AgInSnTe2Se2 (P1) | optB88-vdW (remark: doubtful: it includes the strain energy of another functional's geometry) | energy of mixing ΔE_mix (reference states: AgInSnTe4 and AgInSnSe4, both in space group I-4): 4.958 meV/atom
SnInAgTeSe3 (P1) | optB88-vdW (remark: doubtful: it includes the strain energy of another functional's geometry) | energy of mixing ΔE_mix (reference states: AgInSnTe4 and AgInSnSe4, both in space group I-4): 4.023 meV/atom